a-SiO2 with a surface OH coverage of 4.1 per nm², reaction [C4H7O2]* + HfCp(NMe2)3 → NMe2* + [C4H7O2]Hf(C5H5)(NMe2)2 (HfCp(NMe2)3 = (cyclopentadienyl)tris(dimethylamido)hafnium) at a full inhibitor layer of butanoic acid (bound by nPrCOOH + OH* → C4H7O2* + H2O; 3.4 per nm²), less one molecule per cell,, 10 Pa gas pressure, 1.45 nm² cell
functional: transition-state theory on HSE06-D3(BJ)//r2SCAN+rVV10
remark: not checked against measurements; a higher saddle may lie on the way; an unconfirmed saddle; one patch of a glass that a learned potential made; the slab has a lower form; with estimated vibrations
log10 of the rate constant of the reaction from the adsorbed state in s⁻¹ (250 °C): -8.4

a-Al2O3 with a surface OH coverage of 7.2 per nm², reaction [C4H12NSi]* + Ru(tmm)(CO)3 → [C4H12NSi]Ru(tmm)(CO)2* + CO (Ru(tmm)(CO)3 = tricarbonyl(trimethylenemethane)ruthenium) at a full inhibitor layer of bis(dimethylamino)dimethylsilane (bound by SiMe2(NMe2)2 + H* → SiC4H12N* + C2H7N; 1.8 per nm²), less one molecule per cell,, 10 Pa gas pressure, 1.11 nm² cell
functional: transition-state theory on HSE06-D3(BJ)//r2SCAN+rVV10
remark: not checked against measurements; an unconfirmed saddle; one patch of a glass that a learned potential made; the slab has a lower form; with estimated vibrations
log10 of the rate constant of the reaction from the adsorbed state in s⁻¹ (250 °C): -7.4

bare Ru(0001), reaction [C8H10N]* + Ru(EtCp)2 → EtCp* + [C8H10N]Ru(EtCp)* (Ru(EtCp)2 = bis(ethylcyclopentadienyl)ruthenium) at a full inhibitor layer of N,N-dimethylaniline (bound by PhNMe2 → C8H10N* + ½ H2; 1.9 per nm²), 1.57 nm² cell, gas at 10 Pa
functional: transition-state theory on optB88-vdW//r2SCAN+rVV10
remark: not checked against measurements; a structure isn't fully relaxed; from a constrained structure, not a true saddle; with estimated vibrations
log10 of the rate constant of the reaction from the adsorbed state in s⁻¹ (250 °C): -48.7

NH2/NH-terminated amorphous Si3N4 (4.3 NH2/nm², 4.3 NH/nm²), reaction N-H* + Hf(NMe2)4 → N-Hf(NMe2)3* + HNMe2 (Hf(NMe2)4 = tetrakis(dimethylamido)hafnium) at a full inhibitor layer of butyltrihydroxysilane (bound by Si(nBu)(OH)3 + NH2* → SiC4H11O3* + NH3; 3.4 per nm²), less one molecule per cell,, 10 Pa gas pressure, 1.16 nm² cell
functional: transition-state theory on ωB97M-V//r2SCAN+rVV10
remark: not checked against measurements; an unconfirmed saddle; its edge-sharing tetrahedra may be unusually reactive; one patch of a glass that a learned potential made; the reference layer relaxed to a lower form; the slab has a lower form; with estimated vibrations
log10 of the rate constant of the reaction from the adsorbed state in s⁻¹ (250 °C): -2.7

a-HfO2 with a surface OH coverage of 6.7 per nm², reaction [C6H5N]H* + Hf(NEtMe)4 → [C6H5N]Hf(NEtMe)3* + HNEtMe (Hf(NEtMe)4 = tetrakis(ethylmethylamido)hafnium) at a full inhibitor layer of aniline (bound by aniline + OH* → C6H6N* + H2O; 4.2 per nm²), 10 Pa gas pressure, 1.19 nm² cell
functional: transition-state theory on optB88-vdW//r2SCAN+rVV10
remark: not checked against measurements; a higher saddle may lie on the way; an unconfirmed saddle; crowded by its periodic images; one patch of a glass that a learned potential made; with estimated vibrations
log10 of the rate constant of the reaction from the adsorbed state in s⁻¹ (250 °C): -12.7

bare W(110), reaction Ru(EtCp)2 → Ru(EtCp)* + EtCp* (Ru(EtCp)2 = bis(ethylcyclopentadienyl)ruthenium) at a full inhibitor layer of acetylacetone (enol) (bound by Hacac → C5H7O2* + ½ H2; 2.7 per nm²), 1.48 nm² cell, gas at 10 Pa
functional: transition-state theory on optB88-vdW//r2SCAN+rVV10
remark: not checked against measurements; a structure isn't fully relaxed; from a constrained structure, not a true saddle; the inhibitors move aside, over an unknown barrier; with estimated vibrations
log10 of the rate constant of the reaction from the adsorbed state in s⁻¹ (250 °C): -37.2